Calculated properties

Formula; Space group; System; Theory; Remark; Result
Co at the Σ9 (114)[1-10] symmetric tilt grain boundary in fcc Rh; -; substituting for Rh, 3.26 solute atoms per nm²; DFT-PBEsol; -; m_Co, magnetic moment of the Co solute 1.69 μ_B
beta-Ga₂O₃; C2/m; complex of iron substituting for gallium and sulfur substituting for oxygen (Fe_Ga–S_O), charge +2, spin 5/2, on the O site with 3 Ga at a mean 1.91 Å and the Ga site with 6 O at a mean 2.00 Å, about C1 symmetry, nucleus: O with 3 Ga at 1.88 to 2.13 Å and 1 Fe at 2.02 Å, 2.02 Å from the atom with the most spin; r2SCAN on HSE06 geometries; in a test radical the isotropic part was over 25% off the all-electron value; "a_iso(¹⁷O) -12.3 MHz; ¹⁷O anisotropic hfi parameter (A∥ − a)/2 -3.21 MHz"
dissociation of adsorbed CH₃OH into adsorbed CH₂OH and H on CH₂CHCH₂-precovered Mo(321) (2.7 CH₂CHCH₂ per nm²); -; in-plane cell area 1.11 nm²; harmonic transition-state theory on rev-vdW-DF2; "this method missed its lab check on clean surfaces' barriers; the layer rearranges into a higher form than its reference, and a lower one may exist; any barrier to entering the layer is left out"; log10(sr) at 300 °C, with sr the reactive sticking coefficient without blocking by the layer -2.9
Si₂Ge-back-bonded Ge dangling bond near the interface of SiO₂ with strain-free Si₀.₂₅Ge₀.₇₅(001); -; 0.9 Å into the Si0.25Ge0.75 from interface 1, total charge 0, reaction: Ge• + H2O → Ge-OH + H; LC-ωPBE + transition-state theory with a kT/h prefactor; "one path at one site in one model; the released atom ends up bonded, not free; the products have a lower arrangement; not checked against measurements"; "zero-point-corrected log10 of the reverse reaction rate in s⁻¹ at 125 °C 6.5; zero-point-corrected log10 of the reverse reaction rate in s⁻¹ at 400 °C 9.3"
cubic RuSi; Pm3̄m; under uniaxial strain perpendicular to (100), in-plane lattice parameters fixed; DFT (r2SCAN); "run without spin, though a magnetic state lies lower at the highest stress; past the first instability in r2SCAN"; "E_strain at tensile strain ε = 48% 1491.2 meV/atom; E_strain at tensile strain ε = 51% 1600.9 meV/atom"
amorphous GaZnO_x (Ga/Zn = 2/1); -; "Ga atom (bonded to 4 O; 2.74 Å from the defect) at interstitial H (charge -1; as a hydroxyl; nearest metals Zn at 2.3 Å, Ga at 2.4 Å, Ga at 2.5 Å, Ga at 2.7 Å and Ga at 2.8 Å)"; DFT (r2SCAN); "not checked against measurements; a learned potential made the glass; metals trap two of the electrons; includes a lasting rearrangement of the glass; without the cell's charged background, about 0.2 eV higher per unit of positive charge; with the core hole its sign may differ"; "initial-state ΔBE(Ga 1s) vs. the Ga mean in the defect-free film 0.25 eV; defect-induced initial-state shift in the Ga 1s binding energy of the same atom 0.20 eV"
single bismuth adatom on a bare TaC(100) surface; -; -; rev-vdW-DF2; the same calculation in r2SCAN+rVV10 missed its lab check on barriers; activation energy for adatom hopping along the easiest direction 0.806 eV
corundum (Al₂O₃); -; complex of hafnium substituting for aluminum and hafnium substituting for aluminum (Hf_Al–Hf_Al), charge -1, spin 1/2, about Ci symmetry, nucleus: Al with 6 O at 1.74 to 2.05 Å, 3.34 Å from the atom with the most spin, mean of 2 alike; r2SCAN on HSE06 geometries; the isotropic part lacks core polarization; "a_iso(²⁷Al) 21.1 MHz; b(²⁷Al) = (A∥ − A_iso)/2 1.16 MHz"
MoH2Cp2 adsorbed on Si-terminated tetragonal MoSi2(112) precovered with 19.4 Mo per nm²; -; in-plane cell area 1.65 nm²; optB88-vdW//rev-vdW-DF2; "the same calculation in rev-vdW-DF2 missed its lab check on clean surfaces; an adsorbate's ring lies on the surface, and has nearly left its metal; an adsorbed state may be short-lived"; ΔE_ads (negative for stable adsorption) -4.32 eV
β-Si₃N₄(0001) surface with 6.0 NH₂ groups and 6.0 NH groups per nm²; -; "etch step (*N)2Si(OH)2 + HF(g) → (*N)SiF(OH)2 + *NH (HF breaking the Si-N back bond; once the site has reacted with 1 H2O; the site also has a dative bond to *NH2), simulation cell of 1.50 nm²"; rev-vdW-DF2//r2SCAN+rVV10; "r2SCAN+rVV10 missed its lab check on barriers; a higher saddle may lie on the way; a lower path may exist; includes the relief of any strain from the step before; other bonds change too"; reverse barrier height 2.20 eV
a Ga vacancy near the interface of pseudomorphic In0.5Ga0.5As on InP(001); -; 8.1 Å into the In0.5Ga0.5As from interface 1, at a site bonded to 4 As; hybrid DFT (HSE06); "one site in one model; one charge is only metastable; the defect moves or rebonds away from this site; a broken-symmetry spin state; this method missed its lab check"; "0/-1 trap level above the In₀.₅Ga₀.₅As valence band edge 0.58 eV; EC − Et (0/-1, In₀.₅Ga₀.₅As) -0.06 eV; 0/-1 trap level above the InP valence band edge 1.04 eV; EC − Et (0/-1, InP) 0.28 eV"
B-O bond cleavage in BF₂-OSi(OH)₃ (a borosilicate glass cluster model) by F⁻ in aqueous solution; -; 1 M etchant, 3 more waters treated explicitly, associative channel; DLPNO-CCSD(T)/CBS//B3LYP-D4 plus ωB97M-V/SMD solvation; "this method missed its lab check; the vibrations don't confirm a saddle"; Gibbs energy of the second transition state relative to the separated reactants (B-F forms, B-O breaks and H transfer, 25 °C) 23.6 kJ/mol
cubic O₃Y₂; Ia3̄; complex of nitrogen substituting for oxygen and silicon substituting for yttrium (N_O–Si_Y), charge +3, spin 1/2, on the Y site with 6 O at a mean 2.28 Å, about C1 symmetry, nucleus: Y with 6 O at 2.18 to 2.47 Å, 3.37 Å from the atom with the most spin; DD-PBE0 on HSE06 geometries; -; Voronoi atomic spin population ρ 0.006 electrons
wurtzite AlN; -; complex of germanium substituting for aluminum and silicon substituting for aluminum (Ge_Al–Si_Al), charge +1, spin 1/2, about Cs symmetry, nucleus: N with 1 Si at 1.72 Å, 2 Al at 1.89 Å and 1 Ge at 2.24 Å, 2.24 Å from the atom with the most spin; hybrid DFT (HSE06); this charge is never the stable one; PAW-sphere p spin population of the atom 0.137 electrons
Nb on Hf's site near the interface of amorphous HfO2 on amorphous SiO2; -; 0.2 Å into the amorphous HfO2 from interface 2, at a site bonded to 7 O; hybrid DFT (HSE06); "one site in one model; not converged with the cell's size; this method missed its lab check"; "trap energy ET − EV for the 0/-1 transition, with respect to the a-HfO₂ valence band 4.10 eV; EC − Et (0/-1, a-HfO₂) 1.45 eV; trap energy ET − EV for the 0/-1 transition, with respect to the a-SiO₂ valence band 4.57 eV; EC − Et (0/-1, a-SiO₂) 2.90 eV"
wurtzite GaN; P6₃mc; complex of phosphorus substituting for nitrogen and a hydrogen interstitial defect (P_N–Hᵢ), M_tot = 1 μ_B at q = 0, M_tot = 0 μ_B at q = -1, metastable state at q = 0; HSE06 + one-dimensional multiphonon theory; "one charge is never the lowest (negative U); the carrier moves to other atoms on the way, and a lower barrier may exist; other routes probably dominate; such values missed their lab check badly, and real capture can be far faster"; "direct MPE hole capture cross section at 300 K (initial charge -1) 4e-19 cm²; direct MPE hole capture cross section at 150 K (initial charge -1) 4.1e-19 cm²; direct MPE hole capture cross section at 450 K (initial charge -1) 7.4e-19 cm²; direct multiphonon rate coefficient for hole capture at T = 300 K into the defect with initial charge q = -1 4e-12 cm³/s; local Arrhenius activation energy of the cross-section for capturing a hole at charge -1, near 300 K 0.02 eV"
clean (1̄11) surface of monoclinic ZrO₂; -; ordered monolayer of the carboxylic acid C12H22O2 (R-COOH → RCOO* + H*, R = undec-10-enyl, H* on a surface anion), 2-molecule cell, 4.51 molecules/nm²; BEEF-vdW on rev-vdW-DF2 geometries; "this kind of calculation missed its lab check; such changes were mostly too negative"; Φ_coated − Φ_uncoated (step in E_vac at zero band bending) -0.91 eV
c-Si; -; complex of gold at a substitutional site and a manganese interstitial defect (Au_Si–Mnᵢ), minimum-energy configuration at every charge state; DFT (r2SCAN); -; "ΔV_rel (q = +1, EF = EV) 9.7 Å^3; relaxation volume for q = +1, EF at the CBM 6.9 Å^3; slope of defect formation energy vs. (001) biaxial tensile strain, charge state +1, Fermi level at VBM -74 meV/%; strain derivative of the defect formation energy for uniaxial stress along [110] (tensile strain positive), charge state +1, EF at the VBM, minimum over defect orientations -69 meV/%; formation energy change per unit tensile strain under [110] uniaxial stress, highest value over orientations, q = +1, EF at the valence band maximum -1 meV/%"
luzonite-type AlAs₄Ga₃; -; iron substituting for gallium (Fe_Ga), alloy with ordered site occupancies; hybrid DFT (HSE06); "less sure for a partly filled d or f shell; this method missed its lab check"; "(0/-) charge transition level above the VBM 0.45 eV; (0/-) charge transition level below the CBM 1.22 eV"
the reaction Ir(hfac)(CO)2* → Ir(hfac)(CO)* + CO* on Ir(111) precovered with 11.2 Al per nm²; -; 1.61 nm² cell, hfac: hexafluoroacetylacetonate; optB88-vdW//rev-vdW-DF2; "the same calculation in rev-vdW-DF2 missed its lab check on clean surfaces' barriers; the surface itself rearranges; the search may have missed a lower arrangement of the layer"; apparent activation energy relative to the gas-phase reactant -5.09 eV
O-site vacancy in amorphous quaternary In–Ga–Zn–O, In:Ga:Zn = 4:2:3; -; model 3 (168 atoms/cell); HSE06 (relaxed in HSE06) + transition-state theory with r2SCAN prefactors; "a learned potential made the glass; not checked against measurements; corrected for the glass's own relaxation"; log D0 (base 10, D0 in cm²/s) from the Arrhenius relation D = D0 exp(-Ea/kT), q = +2, 100 to 400 °C 0.0
A-type La₂O₃; -; manganese interstitial defect (Mnᵢ), at the chemical-potential limit giving the lowest formation energy, Δμ(Mn) = 0 eV (elemental reference); r2SCAN with HSE06 band edges; "a lower state may be missing; not checked against measurements"; "E_f(q = -3, EF = E_VBM) 18.81 eV; E_f(q = -4, EF = E_VBM) 23.29 eV; E_f(q = -5, EF = E_VBM) 28.29 eV; defect formation energy with EF halfway between the VBM and CBM 1.73 eV"
SiO2 on Si(001) (model 3); -; Si dangling bond (backed by three Si, a centre of the Pb family) with Al in place of the Si near the interface, 0.9 Å into the Si from interface 1; hybrid DFT (HSE06); "one site in one model; this method missed its lab check"; isotropic 27Al hyperfine parameter at the most spin-polarized atom in charge state -1 556.6 MHz
reaction WOF4* + Si* → WOF3* + SiF* on Si-terminated tetragonal WSi2(112) precovered with 12.9 O per nm²; -; in-plane cell area 1.24 nm²; harmonic transition-state theory on RPBE//rev-vdW-DF2; "the surface itself rearranges; it may split as it lands; the layer rearranges into a higher form than its reference, and a lower one may exist; the barrier may be too high, as the path starts above the reactants' lowest state; may include a further rebuilding of the surface"; "log₁₀(k1/s⁻¹), forward step, per site with θ = 1 for each adsorbed reactant, T = 200 °C -15.6; log₁₀(k1/s⁻¹), forward step, per site with θ = 1 for each adsorbed reactant, T = 300 °C -10.6; log₁₀(k1/s⁻¹), forward step, per site with θ = 1 for each adsorbed reactant, T = 400 °C -7.1"
initially bare VN(100), after replacing 6.0 N per nm² by 3 Cl each; -; 0.67 nm² cell; RPBE//r2SCAN+rVV10; "a rebuilt layer, which a real surface needn't reach; its electronic state is in doubt"; "work function (WF) 5.43 eV; ΔWF vs. unmodified surface 1.93 eV"
amorphous InGaO_x (In/Ga = 2/1); -; O atom (bonded to 4 In at 2.08 to 2.37 Å), defect-free, melt-quenched sample 4; r2SCAN with semicore states; "such values missed their lab check; a learned potential made the glass"; ¹⁷O quadrupole coupling constant (C_Q) 2.16 MHz
monoclinic HfO₂(001) surface after amination, with 3.8 bridging NH₂ per nm² and 3.8 bridging OH per nm²; -; band of the N-H stretch of NH bonded to three Hf (one mode per cell) at the reacting site after the step N-H* + HfCl4 → N-HfCl3* + HCl, in-plane cell area of 1.1 nm²; DFT-PBEsol; the product may have lower forms; average length of the stretching bonds 1.026 Å
amorphous SiO₂ with 4.1 OH groups/nm²; -; "Sb atom (in ClSb; bonded to Cl, and to 2 O of the surface) of the adsorbed product of the step O-H* + O-SbCl2* → (O)2SbCl* + HCl (earlier: SbCl3 binds at O-H and loses Cl as HCl), adsorbate coverage of 0.69 per nm²"; r2SCAN+rVV10; "one small patch, and a learned potential made the glass; the surface is metastable, as it has a lower form; the product may have lower forms"; "bond distance R(Sb–Cl) 2.35 Å; min. Sb-O bond length (to surface) 1.95 Å; max. Sb-O bond length (adsorbate-substrate) 1.98 Å; height along the surface normal, measured from the adsorbate-free slab's topmost heavy atom 0.6 Å"
conversion of SiH₂F(SiH₃) and H₂O to SiHF(OH)(SiH₃) and H₂ in an aqueous medium; -; undissociated species, c = 1 mol/L, pure H2O as implicit solvent only; DLPNO-CCSD(T)/CBS//B3LYP-D4 plus ωB97M-V/SMD solvation; checked against only a few measurements; ΔG_rxn at 25 °C -79.5 kJ/mol
amorphous phase of Si₄O₅N₂; -; reaction Si-N + HCl → Si-Cl + H-N of one molecule with one Si-N bond, for cleavage of one 1.62 Å bond selected for a low transition-state energy, where the attacked Si has 4 N neighbors and the departing N has 2 Si neighbors, with an Si–N–Si angle of 142°; r2SCAN+rVV10; "not checked against measurements; a learned potential made the glass"; pre-reaction complex (PRC) formation energy from the free gas molecule and the empty glass host -0.45 eV
regular Si–O bond in the interfacial region of Si₄O₅N₂ on Si(001); -; 1.4 Å into the amorphous Si4O5N2 from interface 1, total charge 0, reaction: among the atoms of Si-O + H2, a step that breaks H-H and forms Si-H and O-H; DFT (r2SCAN); "one path at one site in one model; a more direct path may be much lower; not checked against measurements"; ΔE‡ (forward) 2.78 eV
metathesis reaction HfF₄ + GeH₄ → HfHF₃ + GeH₃F in the gas phase; -; -; PBE0-D3(BJ)//ωB97X-D3(BJ); not checked against measurements; enthalpy change from reactants to products at 298 K 161.8 kJ/mol